Calculated properties

| Crystal | System | Theory | Remark | ⁷¹Ga C_Q [MHz] |
|---|---|---|---|---|
| InGaZnO4 (amorphous) | Ga atom (bonded to 4 O; 3.32 Å from the defect) at an O vacancy holding two H (charge 0; as two H on metals; the missing O was bonded to 3 In and 1 Zn; nearest metals In at 2.1 Å, In at 2.3 Å, Zn at 2.3 Å, In at 2.4 Å and Zn at 2.9 Å) | HSE06 on r2SCAN geometries | such values missed their lab check; a learned potential made the glass; includes a lasting rearrangement of the glass | 20.0 |